LDA run on κ-Co3AlC [Pm-3m] finished: N(E) within ~0.4 eV of EF = 0.683 states/eV per atom
r²SCAN-L run on HgGeTe [#156], neutral Ge vacancy (V_Ge), 27-atom simulation cell finished: N(E) within ~0.4 eV of EF = 0.284 states/eV per atom
GGA-PBEsol run on TiAlV2C4 [P-1], neutral V vacancy, 32-atom cell finished: N(E) within ~0.4 eV of EF = 0.319 states/eV per atom
GGA-PBEsol run on W4Ru6NiPt [P1] finished: N(E) within ~0.4 eV of EF = 0.997 states/eV per atom, W₂Ru₃Ni–W₂Ru₃Pt mixing energy (Cm endmembers as reference) = -0.846 meV per atom
optB86b-vdW run on Ni₉Si₂Sb [#123], neutral Sb vacancy (V_Sb), 48-atom simulation cell finished: N(E) within ~0.4 eV of EF = 0.803 states/eV per atom
r²SCAN+SOC run on HfPdZn₄ [#191], neutral N at an interstitial site (Nᵢ), 36-atom simulation cell finished: N(E) within ~0.4 eV of EF = 0.306 states/eV per atom
r²SCAN+SOC run on La₂Ir₃AgSb₄ [#21] finished: N(E) within ~0.4 eV of EF = 0.455 states/eV per atom
GGA-PBEsol run on Ru₆GeSi₅ [#47], substitutional Mn on the Ru site (Mn_Ru) (14-fold site), 1/12 substitution finished: N(E) within ~0.4 eV of EF = 0.220 states/eV per atom
optB88-vdW run on ordered RuGe₀.₁₂₅Si₀.₈₇₅ [#123], neutral Ru vacancy (V_Ru) (next to 8 Si), 32-atom simulation cell finished: N(E) within ~0.4 eV of EF = 0.263 states/eV per atom
HSE run on Ca5Ag2Cd [Fmmm], In substituting for Ag, 1 in 8 finished: N(E) within ~0.4 eV of EF = 0.588 states/eV per atom
r²SCAN+SOC run on TiNbZnSn [#47], neutral Sn vacancy (V_Sn), 32-atom simulation cell finished: N(E) within ~0.4 eV of EF = 0.545 states/eV per atom
HSE run on CoAu2Ga2 [P3m1] finished: N(E) within ~0.4 eV of EF = 0.255 states/eV per atom, spin polarisation near the Fermi level = -10.84 %, largest on-site spin moment = 2.001 Bohr magnetons
HSE run on La₂AuGa₇ [#115], substitutional Ag on the Au site (Ag_Au), 1/4 substitution finished: N(E) within ~0.4 eV of EF = 0.232 states/eV per atom
r²SCAN run on Ir₄AgCu [#38] finished: N(E) within ~0.4 eV of EF = 1.125 states/eV per atom
r²SCAN run on Mg₃Pt₃In₂ [#193], neutral Ne at an interstitial site (Neᵢ), 32-atom simulation cell finished: N(E) within ~0.4 eV of EF = 0.320 states/eV per atom
HISS run on NbMo₅Ir₂ [#115] finished: N(E) within ~0.4 eV of EF = 0.750 states/eV per atom
LDA run on MnRhSi [Pnma] finished: N(E) within ~0.4 eV of EF = 0.596 states/eV per atom, spin polarisation near the Fermi level = -27.32 %, largest on-site spin moment = 3.242 Bohr magnetons
GGA-PBEsol run on Fe4Ir4Mn4AlGa3 [P-43m] finished: N(E) within ~0.4 eV of EF = 0.924 states/eV per atom, spin polarisation near the Fermi level = -16.45 %, largest on-site spin moment = 2.825 Bohr magnetons, MAE (positive for easy axis) = 0.000 meV per atom, Ku = 0.000 MJ/m³, orbital moment of the most magnetic element = 0.050 Bohr magnetons
HSE run on ordered Y₂AgIn₀.₅Ga₀.₅ [#166] finished: N(E) within ~0.4 eV of EF = 0.509 states/eV per atom
LDA run on Ge₂Te [#11] finished: N(E) within ~0.4 eV of EF = 0.215 states/eV per atom
HSE run on NbCuIn₂ [#123], neutral In-on-Nb antisite defect (In_Nb), 32-atom simulation cell finished: N(E) within ~0.4 eV of EF = 0.300 states/eV per atom
LDA run on Zr₃CoGe₂ [#62] finished: N(E) within ~0.4 eV of EF = 0.742 states/eV per atom
HSE run on ScTi₃ [#194], substitutional Hf on the Sc site (Hf_Sc), 1/6 substitution finished: N(E) within ~0.4 eV of EF = 0.666 states/eV per atom
r²SCAN+D3(BJ)-ATM run on Sr₂Ir₄ZnSn₃ [#115] finished: N(E) within ~0.4 eV of EF = 0.393 states/eV per atom
r²SCAN run on Mg6In2N [Fm-3m], neutral In vacancy, 72-atom cell finished: N(E) within ~0.4 eV of EF = 0.364 states/eV per atom
GAM run on LiSr₂RuO₆ [#14] finished: N(E) within ~0.4 eV of EF = 0.406 states/eV per atom, spin polarisation near the Fermi level = 49.81 %, largest on-site spin moment = 0.661 Bohr magnetons
mBEEF run on TaPd₅Al [#123], substitutional Zr on the Ta site (Zr_Ta), 1/4 substitution finished: N(E) within ~0.4 eV of EF = 0.218 states/eV per atom
r²SCAN+SOC run on NiCuAl₂ [#225], substitutional Zn on the Cu site (Zn_Cu), 1/8 substitution finished: N(E) within ~0.4 eV of EF = 0.218 states/eV per atom
HSE12s run on PtZn3 [Pm-3m], neutral H interstitial, 32-atom cell finished: N(E) within ~0.4 eV of EF = 0.213 states/eV per atom
r²SCAN+rVV10 run on Fe₄PdNi₇ [#2], neutral Pd-on-Fe antisite defect (Pd_Fe) (next to 3 Fe, 8 Ni and 1 Pd), 24-atom simulation cell finished: N(E) within ~0.4 eV of EF = 0.785 states/eV per atom, spin polarisation near the Fermi level = -64.85 %, total magnetization of the cell = 32.09 Bohr magnetons, largest on-site spin moment = 3.150 Bohr magnetons
r²SCAN+SOC run on Ca₂PdZn₃Al₄ [#115] finished: N(E) within ~0.4 eV of EF = 0.429 states/eV per atom
LDA run on χ-WCo₃ finished: N(E) within ~0.4 eV of EF = 0.877 states/eV per atom, spin polarisation near the Fermi level = -2.77 %, largest on-site spin moment = 0.151 Bohr magnetons